Calculated properties

An O atom (bonded to 2 Ga and 2 Zn; 3.12 Å from the defect) at an O vacancy holding two H (charge 0; as two H on metals; the missing O was bonded to 1 Ga and 2 Zn; nearest metals Ga at 1.8 Å, Zn at 2.0 Å, Zn at 2.1 Å, Zn at 2.8 Å and Zn at 3.7 Å) in amorphous Ga-Zn mixed oxide with a molar Ga-to-Zn ratio of 1:1 was studied in r2SCAN (remark: not checked against measurements; a learned potential made the glass; with the core hole its sign may differ), where its initial-state O 1s core-level shift (CLS) from the mean O binding energy in the defect-free film equals 0.04 eV and its initial-state O 1s core-level shift (CLS) from the same atom's binding energy in the pristine structure equals 0.17 eV. An O atom (bonded to 3 In and 1 Zn; 3.51 Å from the defect) (the higher in shift of 2 such) at an O vacancy holding one H (charge -1; as H on metal; the missing O was bonded to 3 In; nearest metals In at 1.8 Å, In at 2.1 Å, In at 2.7 Å, In at 3.5 Å and In at 3.6 Å) in amorphous In-Zn mixed oxide with a molar In-to-Zn ratio of 2:1 was studied in r2SCAN (remark: not checked against measurements; a learned potential made the glass; it may ionize in a larger cell; metals trap two of the electrons, and in HSE06 such forms are almost never as stable as charge +1; without the cell's charged background, about 0.2 eV higher per unit of positive charge; with the core hole its sign may differ), where its initial-state O 1s core-level shift (CLS) from the mean O binding energy in the defect-free film equals -0.21 eV and its initial-state O 1s core-level shift (CLS) from the same atom's binding energy in the pristine structure equals -0.28 eV.